Task: estimate the PET-OMat-S (machine-learned potential) result for Ir2PtAl2Co in No. 139.
Answer: bulk elastic modulus 209 GPa

Task: estimate the HSE06 result for P substituting for S (next to 3 Mg and 3 Pb) in MgPb2S3 in P-3m1 (1 in 12).
Answer: computed widest DOS gap near the Fermi level EF 0.655 eV and computed occupied-unoccupied gap 0.000 eV

Q: What does r²SCAN+D3(BJ) give for Ti6TeSe5 in No. 35?
A: The average distance d_avg from Se to the 5 nearest atoms is 2.608 Å.

Task: estimate the LDA result for MgCdZnSe3 in No. 156 (remark: doubtful).
Answer: orientationally averaged electronic relative permittivity εr,∞ 6.976 and long-wavelength refractive index n∞ averaged over polarisation directions 2.641

Q: What does B1WC give for a Se dopant on a S site (site 1 of 3) in AgCu2PS4 in No. 31 (1 in 16)?
A: The computed widest DOS gap near the Fermi level EF is 2.206 eV and the computed occupied-unoccupied gap is 2.206 eV.

Q: What does r2SCAN give for a Ba2SrAg(100) slab in No. 62 (8.5 Å film)?
A: The electronic density of states near the Fermi level (within about 0.2 eV) is 1.220 states/eV per atom.

Q: What does LDA give for a neutral vacancy on the Ti sublattice (site 2 of 2) in Ti4BiN2S in No. 187 (32-atom cell)?
A: The electronic density of states near the Fermi level (within about 0.4 eV) is 0.539 states/eV per atom.

Task: estimate the HSE06 result for a (110)-oriented film of LaNi3Zn2 (about 12 Å thick (on the ordered crystal's own axes), with Pt for the outermost Ni).
Answer: computed bandgap 0.00 eV

Task: estimate the PBEsol result for an As dopant on a Hg site (site 1 of 2) in Cd4Hg2SSe5 in No. 146 (1 in 4).
Answer: computed widest DOS gap near the Fermi level EF 0.620 eV and computed occupied-unoccupied gap 0.000 eV

Q: What does BEEF-vdW give for Au8Al in No. 139?
A: The computed bandgap is 0.00 eV.

Q: What does PBEsol give for YLu7N4Bi4 in No. 121?
A: The electronic density of states near the Fermi level (within about 0.4 eV) is 0.131 states/eV per atom and the alloy formation enthalpy from the P4/nmm parent compounds Y2NBi and Lu2NBi is 8.746 meV atom⁻¹.

Task: estimate the r2SCAN result for neutral Bi on the Cu site (3-fold site) in Cu4BiP10 in No. 160 (30-atom cell, from the pure elements).
Answer: E_form 2.20 eV

Q: What does PBEsol give for the (110) surface of ScHfIrCu in F-43m (9.1 Å film)?
A: The surface energy is 1.63 J/m^2.

Q: What does LDA give for HfFe2Ni3 in Imm2 (remark: doubtful: it includes the strain energy of another functional's geometry)?
A: The ΔHf is -0.23 eV per atom.

Q: What does GAM give for an orthorhombic ruthenium diboride(100) slab (10.0 Å film)?
A: The electronic density of states near the Fermi level (within about 0.2 eV) is 0.281 states/eV per atom.

Task: estimate the PBEsol result for Ca4Ag4BiSb3 in Pm.
Answer: volume per atom 24.4 Å3/atom